Simulation summary

r²SCAN+D3(BJ) run on VPt2S3Se3 (No. 8), 2D slab, 2 monolayers finished: magnetic moment = 0.11 μB/atom